Simulation summary

crystal	symmetry	case	method	remark	γ_surf [J/m2]
LaAlTiSnO6	R3	(01-15) surface	r2SCAN	may be polar	1.32
Ag2CdGeS4	P-42m	(001) face	r2SCAN	may be polar	1.06